DFT results

the aqueous cleavage of the Si-O bond of Si(CH3)(OH)2-OSiH3 (a cluster model of a low-k organosilicate) by water (helped by H2PO4⁻) (associative pathway, 3 additional explicit waters, etchant concentration 1 mol/L) was studied in PBE0-D3(BJ)/SMD//B3LYP-D4 (remark: this method missed its lab check; in ωB97M-V/SMD it lies below a neighboring minimum, so is no barrier from that side), where its Gibbs energy of the first transition state relative to the separated reactants (Si-O forms and H transfer, 25 °C) equals 68.2 kJ/mol and its Gibbs energy of the second transition state relative to the separated reactants (Si-O breaks and H transfer, 25 °C) equals 77.4 kJ/mol. Within DLPNO-CCSD(T)/CBS//B3LYP-D4 plus ωB97M-V/SMD solvation, the aqueous cleavage of the B-O bond of [BF2(OH)-OH]⁻ by HF (3 further explicit waters, etchant at 1 mol/L, dissociative path) (remark: this method missed its lab check; no saddle was found, so a constrained structure stands in for it) is found to have a Gibbs energy of the first transition state relative to the separated reactants (B-O breaks, 25 °C) of 54.3 kJ/mol and a Gibbs energy of the second transition state relative to the separated reactants (B-F forms, 25 °C) of 62.6 kJ/mol. Within ωB97M-V/C-PCM//B3LYP-D4, the aqueous cleavage of the Si-O bond of SiF3-OSiH3 (a cluster model of SiO2) by OH⁻ (3 further explicit waters, etchant at 1 mol/L, associative path) (remark: this method missed its lab check; no saddle was found, so a constrained structure stands in for it; in ωB97M-V/SMD it lies below a neighboring minimum, so is no barrier from that side) is found to have a Gibbs energy of the first transition state relative to the separated reactants (Si-O forms and H transfer, 25 °C) of 37.7 kJ/mol. Within r2SCAN-D4/SMD//B3LYP-D4, Si-Ge bond oxidation by HO₂⁻(aq) (Si(OSiH₃)₃-GeH₃ cluster, model for SiGe under native oxide) (stepwise oxidation mechanism, 3 additional explicit waters, etchant concentration 1 mol/L) (remark: this method missed its lab check; no saddle was found, so a constrained structure stands in for it) is found to have a Gibbs energy of the first transition state relative to the separated reactants (Si-O forms, 25 °C) of 31.4 kJ/mol. the aqueous cleavage of the Si-Si bond of Si(SiH3)2F-SiH3 (a cluster model of silicon) by HF2⁻ (3 further explicit waters, etchant at 1 mol/L, associative path) was studied in PBE0-D3(BJ)/SMD//B3LYP-D4 (remark: this method missed its lab check; no saddle was found, so a constrained structure stands in for it), where its Gibbs energy of the first transition state relative to the separated reactants (Si-F forms, 25 °C) equals 45.4 kJ/mol. Within ωB97M-V/C-PCM//B3LYP-D4, the aqueous cleavage of the Si-Si bond of Si(OH)-Si under the dimer of a nine-atom cage cut from Si(100) and capped with H (a cluster model of silicon) by HF (associative pathway, 3 additional explicit waters, etchant concentration 1 mol/L) (remark: this method missed its lab check; in ωB97M-V/SMD it lies below a neighboring minimum, so is no barrier from that side) is found to have a Gibbs energy of the first transition state relative to the separated reactants (Si-F forms and 2 H transfers, 25 °C) of 64.4 kJ/mol. Si–C bond cleavage by aqueous F⁻ in the low-k organosilicate cluster model SiF₃-CH₃ (1 further explicit water, etchant at 1 mol/L, associative path) was studied in LC-ωPBE-D3(BJ)/SMD//B3LYP-D4 (remark: this method missed its lab check; no saddle was found, so a constrained structure stands in for it; in ωB97M-V/SMD it lies below a neighboring minimum, so is no barrier from that side; with so few waters the separated reactants lie too high, so the etchant seems too reactive), where its Gibbs energy of the first transition state relative to the separated reactants (Si-F forms, 25 °C) equals 29.5 kJ/mol. Within ωB97M-V/SMD//B3LYP-D4, the aqueous cleavage of the Si-O bond of Si(OH)2-O in the ring Si(OH)2O(Si(OH)2O) (a cluster model of strained SiO2) by H3PO4 (3 further explicit waters, etchant at 1 mol/L, associative path) (remark: this method missed its lab check; in ωB97M-V/SMD it lies below a neighboring minimum, so is no barrier from that side; a structure keeps a stray imaginary mode) is found to have a Gibbs energy of the first transition state relative to the separated reactants (Si-O forms, 25 °C) of 19.1 kJ/mol. Within ωB97M-V/C-PCM//B3LYP-D4, neutral Si–N bond hydrolysis in Si(CH₃)(OH)₂–NHSiH₃ (SiCN cluster model) in water (model with 3 extra explicit waters, reacting associatively in pure water) (remark: this method missed its lab check; in ωB97M-V/SMD it lies below a neighboring minimum, so is no barrier from that side) is found to have a Gibbs energy of the first transition state relative to the separated reactants (Si-O forms and H transfer, 25 °C) of 100.2 kJ/mol and a Gibbs energy of the second transition state relative to the separated reactants (Si-N breaks and 2 H transfers, 25 °C) of 99.3 kJ/mol. Within LC-ωPBE-D3(BJ)/SMD//B3LYP-D4, GeH(GeH₃)(OH)-H oxidation at the Ge-H bond (Ge cluster model, oxidant: HO₂⁻, solvent: water) (stepwise oxidation mechanism, 3 additional explicit waters, etchant concentration 1 mol/L) (remark: this method missed its lab check; no saddle was found, so a constrained structure stands in for it) is found to have a Gibbs energy of the first transition state relative to the separated reactants (Ge-O forms, 25 °C) of 22.9 kJ/mol. Within ωB97M-V/C-PCM//B3LYP-D4, the Ge(SiH₃)(OH)₂-SiH₃ + H₂O₂ reaction in water (Ge–Si bond oxidation, cluster model of SiGe) (stepwise oxidation mechanism, 4 additional explicit waters, etchant concentration 1 mol/L) (remark: this method missed its lab check; in ωB97M-V/SMD it lies below a neighboring minimum, so is no barrier from that side) is found to have a Gibbs energy of the first transition state relative to the separated reactants (Si-O forms and 2 H transfers, 25 °C) of 69.3 kJ/mol. Within ωB97M-V/C-PCM//B3LYP-D4, aqueous Ge-H scission on germanium (Ge(GeH₃)₂(OH)-H cluster) with F⁻ as the etching species (3 more waters included explicitly, 1 mol dm⁻³ etchant, proceeds directly with no adduct) (remark: this method missed its lab check; no saddle was found, so a constrained structure stands in for it) is found to have a Gibbs energy of the first transition state relative to the separated reactants (Ge-F forms and Ge-H breaks, 25 °C) of 140.5 kJ/mol. the silicon nitride wet-etch step in which aqueous H₃O⁺ breaks the Si-N bond of the model cluster Si(NHSiH₃)₂(NH₂)-NHSiH₃ by acid hydrolysis (associative pathway, 3 additional explicit waters, etchant concentration 1 mol/L) was studied in LC-ωPBE-D3(BJ)/SMD//B3LYP-D4 (remark: this method missed its lab check; no saddle was found, so a constrained structure stands in for it), where its Gibbs energy of the first transition state relative to the separated reactants (Si-O forms, 25 °C) equals 14.8 kJ/mol. the aqueous cleavage of the Si-O bond of Si(OSiH3)F2-OSiH3 (a cluster model of SiO2) by H3PO4 with H3O⁺ (3 further explicit waters, etchant at 1 mol/L, its parts already together, associative path) was studied in LC-ωPBE-D3(BJ)/SMD//B3LYP-D4 (remark: this method missed its lab check; in ωB97M-V/SMD it lies below a neighboring minimum, so is no barrier from that side), where its Gibbs energy of the first transition state relative to the separated reactants (Si-O forms, 25 °C) equals 53.6 kJ/mol and its Gibbs energy of the second transition state relative to the separated reactants (H transfer, 25 °C) equals 38.0 kJ/mol. Within r2SCAN-D4/SMD//B3LYP-D4, the aqueous cleavage of the Si-O bond of Si(OH)3-OSi(OH)3 (a cluster model of SiO2) by water (helped by H2SO4) (3 further explicit waters, etchant at 1 mol/L, its parts already together, associative path) (remark: this method missed its lab check; in ωB97M-V/SMD it lies below a neighboring minimum, so is no barrier from that side) is found to have a Gibbs energy of the first transition state relative to the separated reactants (Si-O forms, 25 °C) of 49.9 kJ/mol. Within DLPNO-CCSD(T)/CBS//B3LYP-D4 plus ωB97M-V/SMD solvation, the reaction of aqueous OH⁻ with Si(SiH₃)₃-F (a cluster model of Si after halogen etching) that breaks the Si-F bond (associative pathway, 3 additional explicit waters, etchant concentration 1 mol/L) (remark: this method missed its lab check; in ωB97M-V/SMD it lies below a neighboring minimum, so is no barrier from that side) is found to have a Gibbs energy of the first transition state relative to the separated reactants (Si-O forms and H transfer, 25 °C) of 26.9 kJ/mol.